formula & space group & system & functional & density of states within about 0.2 eV of the Fermi level [states/eV per atom] \\
\hline
Ag4Al & Immm & at p = 15 GPa & LDA (VWN) & 0.235 \\